Simulation summary

Calculations on the reaction O-H* + Co(iPr-amd)2 → O-Co(iPr-amd)* + HiPr-amd (first ligand exchange; iPr-amd = N,N'-diisopropylacetamidinato) on hydroxylated α-cristobalite SiO2(101) with 4.9 single silanols per nm² (surface cell area 1.63 nm²) with HSE06-D3(BJ)//r²SCAN+rVV10 (remark: not checked against measurements; its electronic state is in doubt) yield an adsorption energy before reaction (negative if bound) of -1.03 eV.
With ωB97M-V//r²SCAN+rVV10, we obtain for the reaction PH3(g) → PH2* + H* (dissociative adsorption) at two top atoms that face each other across a trough (bare Si and bare Si) on otherwise H-terminated Si(110) (surface cell area 1.25 nm²) (remark: not checked against measurements) an adsorption energy before reaction (negative if bound) of -1.21 eV and a reaction energy (from the separated reactants to the product) of -2.87 eV.
Calculations on the etch step (*Ge)(*GeH)2GeH + HBr(g) → (*GeH)2GeHBr + *GeH (HBr breaking the Ge-Ge back bond) on Ge(110) surface with each topmost Ge atom bonded to one H atom (1.36 nm² supercell) with HSE06-D3(BJ)//r²SCAN+rVV10 with a ωB97M-V cluster correction (remark: not checked against measurements) yield an adsorption energy before reaction (negative if bound) of -0.14 eV and a reaction energy (from the separated reactants to the product) of -0.24 eV.
Calculations on the etch step (*N)2SiF2 + HF(g) → (*N)SiF3 + *NH (HF breaking the Si-N back bond; once the site has reacted with 1 HF) on a-Si3N4 with 4.3 NH2/nm² and 4.3 NH/nm² (cleavage of the 1.72 Å bond of the Si initially coordinated by F at 1.59 and 1.60 Å and N at 1.72 and 1.73 Å, cell area 1.16 nm²) with RPBE//r²SCAN+rVV10 (remark: not checked against measurements; one patch of a glass that a learned potential made; one site of one small amorphous model; the surface is metastable, as it has a lower form) yield an adsorption energy before reaction (negative if bound) of -0.40 eV and a reaction energy (from the separated reactants to the product, at the best site found) of -1.25 eV.
With HSE06-D3(BJ)//r²SCAN+rVV10, we obtain for the reaction GeH4(g) → GeH3* + H* (dissociative adsorption; GeH3 goes to the Al atom and H to the N atom) at two top atoms that face each other across a trough (bare Al and bare N) on AlN(10-10) surface without adsorbates (surface cell area 1.23 nm²) (remark: not checked against measurements) an adsorption energy before reaction (negative if bound) of -0.69 eV and a reaction energy (from the separated reactants to the product) of -2.17 eV.
With r²SCAN+rVV10, we obtain for the reaction O-AlMe(OiPr)* + N2O → O-Al(OMe)(OiPr)* + N2 (oxidant's insertion; following O-H* + AlMe2(OiPr) → O-AlMe(OiPr)* + CH4; the grafted Al is bonded to one O and one OH of the surface) on hydroxylated α-Al2O3(0001), with 15.3 bridging OH per nm² (1.37 nm² surface cell) (remark: not checked against measurements) an adsorption energy before reaction (negative if bound) of -0.39 eV, a reaction energy (from the separated reactants to the separated products) of -3.24 eV, a reaction energy (from the separated reactants to the adsorbed products, before desorption) of -3.45 eV and a desorption energy of the gaseous product of 0.21 eV.
With ωB97M-V//r²SCAN+rVV10, we obtain for the etch step HCl(g) → Cl (on 1 Hf) + H (on 1 O), with the surface's Hf-F and Hf-F formed, and O-Hf and Hf-F parted (HCl splitting its H-Cl bond, starting over Hf and O) on fluorinated (-111)-oriented slab of monoclinic HfO2 with 18.3 × 10¹⁴ fluorine atoms per cm² (surface unit cell of 1.31 nm²) (remark: not checked against measurements; the surface is metastable, as it has a lower form) an adsorption energy before reaction (negative if bound) of -0.36 eV and a reaction energy (from the separated reactants to the product) of 0.57 eV.